ClI8Pa2 (C2/m) was studied in r²SCAN+rVV10, where its average Bader charge of Pa equals 2.15 e, its average Bader charge of I equals -0.46 e and its average Bader charge of Cl equals -0.66 e.
Li12Mg3Si4 (I-43d) was studied in r²SCAN, where its average Bader charge of Li equals 0.83 e, its average Bader charge of Mg equals 1.37 e and its average Bader charge of Si equals -3.53 e.
F7NaNi2Tl2 (I4/mmm) was studied in r²SCAN+U, where its average Bader charge of Na equals 0.93 e, its average Bader charge of Tl equals 0.86 e, its average Bader charge of Ni equals 1.48 e and its average Bader charge of F equals -0.80 e.
Within r²SCAN, HfZn3 (P6_3/mmc) is found to have an average Bader charge of Hf of 1.41 e and an average Bader charge of Zn of -0.47 e.
C14H28N2O6 (P-1) was studied in r²SCAN+rVV10, where its average Bader charge of C equals 0.47 e, its average Bader charge of H equals 0.11 e, its average Bader charge of O equals -1.23 e and its average Bader charge of N equals -1.17 e.
AuCuPt (Cmcm) was studied in r²SCAN, where its average Bader charge of Pt equals -0.24 e, its average Bader charge of Cu equals 0.43 e and its average Bader charge of Au equals -0.20 e.
Within r²SCAN+rVV10, Au2PoS (Cm) is found to have an average Bader charge of Au of -0.05 e, an average Bader charge of Po of 0.52 e and an average Bader charge of S of -0.42 e.
Within r²SCAN+rVV10, BaBiCaH (P4/nmm) is found to have an average Bader charge of Ba of 1.38 e, an average Bader charge of Ca of 1.31 e, an average Bader charge of Bi of -1.95 e and an average Bader charge of H of -0.73 e.
Within r²SCAN, Ba5GeSi2 (I4/mcm) is found to have an average Bader charge of Ba of 1.08 e, an average Bader charge of Ge of -2.20 e and an average Bader charge of Si of -1.60 e.
Within r²SCAN, Sc3Cu3Sb4 (I-43d) is found to have an average Bader charge of Sc of 1.59 e, an average Bader charge of Cu of -0.57 e and an average Bader charge of Sb of -0.77 e.
AuCo2Zr2 (P4/mbm) was studied in r²SCAN, where its average Bader charge of Zr equals 1.55 e, its average Bader charge of Co equals -0.92 e and its average Bader charge of Au equals -1.27 e.
Within r²SCAN, Ba5H(BO3)3 (C2221) is found to have an average Bader charge of Ba of 1.60 e, an average Bader charge of H of -0.74 e, an average Bader charge of B of 2.38 e and an average Bader charge of O of -1.60 e.